Calculated properties

r2SCAN predicts that slip by 1/6[11-2] on the (111) plane in cubic AlSb (F-43m) (glide set, p = 2×10²⁰ cm⁻³) has a length of the slip vector, b of 2.522 Å.